Computed values

ScAl in Pm-3m, La on Al's site / DFT (r2SCAN) (remark: not checked against measurements; may not be converged with the cell's size) / solution energy (against bulk La and bulk Al): 2.80 eV
Ti5Si3 (titanium silicide) in P6_3/mcm, No. 193, B at a vacancy trap on the Ti sublattice, the lowest of the inequivalent Ti sites, B next to 1 Si and 8 Ti, one Si atom moved from its own site to a site of Ti, including the vacancy's formation, B taken from B2H6 with release of H2, removed Ti referred to the pure element / r²SCAN+rVV10 on rescaled r²SCAN geometries (remark: not checked against measurements; a site further from the vacancy may bind it more) / solution energy (without zero-point energy): 2.91 eV / solution energy (with zero-point energy from r2SCAN): 2.54 eV
antimony interstitial in amorphous SiBCN with 8% hydrogen, charge state +1, EF at midgap, averaged over the lowest-energy site of each cell / DFT (r2SCAN) (remark: not checked against measurements; the glass is a bond-switching model; the guest binds to a flaw of the glass in some cells; the glass settled further in some cells; charge or spin leaves the guest in some cells) / solution energy (against bulk Sb): 1.71 eV / solution energy (against a free Sb atom): -0.83 eV
interstitial Mo in a-SiN:H with 20 at.% H, for q = 0, averaged over cells with only the lowest-energy site of each counted / DD-PBE0 on r²SCAN geometries (remark: not checked against measurements; the glass is a bond-switching model; the glass settled further in some cells; this method may prefer other sites) / solution energy (against a free Mo atom): -2.61 eV
Ag_i in Si-rich a-SiN:H with 13 at.% H, charge state +2, EF at midgap, averaged over the lowest-energy site of each cell / HSE06 on r²SCAN geometries (remark: not checked against measurements; the glass is a bond-switching model; charge or spin leaves the guest in some cells) / solution energy (against a free Ag atom): 1.13 eV
IrO2 (iridium oxide) in P4_2/mnm, No. 136, Pt_O, chemical potentials bounded by the elemental phases or spontaneous vacancy formation, competing compounds not considered / optB86b-vdW on r²SCAN geometries (remark: not checked against measurements) / solution energy (Ir-rich, Pt from bulk Pt): 5.33 eV / solution energy (O-rich, Pt from bulk Pt): 6.74 eV
Mo2C (molybdenum carbide) in Pbcn, No. 60, O_i, energetically most favorable site, gaseous O2 as the O reservoir / r²SCAN+rVV10 on rescaled r²SCAN geometries (remark: not checked against measurements; the lowest interstitial has a host atom off its site, which may take a high barrier to reach; in the undisturbed crystal it would dissolve less, bind to vacancies more strongly and perhaps move faster) / solution energy (without zero-point energy): -0.55 eV / solution energy (with zero-point energy from r2SCAN): -0.49 eV
added Ge atom in a-ZrB2, relaxed from the largest voids, site-averaged / DFT (r2SCAN) (remark: not checked against measurements; a learned potential made the glass) / solution energy (against bulk Ge): 0.99 eV
HfB2 (hafnium boride) in P6/mmm, No. 191, Ta_Hf, chemical potentials bounded by the elemental phases or spontaneous vacancy formation, competing compounds not considered / PBEsol on r²SCAN geometries (remark: not checked against measurements; may not be converged with the cell's size) / solution energy (Hf-rich, Ta from bulk Ta): 0.93 eV / solution energy (B-rich, Ta from bulk Ta): -2.31 eV
ZrSi2 (zirconium silicide) in Cmcm, No. 63, Be_Zr / DFT (r2SCAN) (remark: not checked against measurements) / solution energy (against bulk Be and bulk Zr): 4.33 eV
added Ge atom in a-MoN, relaxed from the largest voids, site-averaged / PBEsol on r²SCAN geometries (remark: not checked against measurements; a learned potential made the glass; an estimate, as the glass settled further at some sites) / solution energy (against bulk Ge): 0.70 eV
TaN (tantalum nitride) in P-62m, No. 189, K_Ta, lowest-energy inequivalent site / RPBE on r²SCAN geometries (remark: not checked against measurements; may not be converged with the cell's size) / solution energy (against bulk K and bulk Ta): 5.18 eV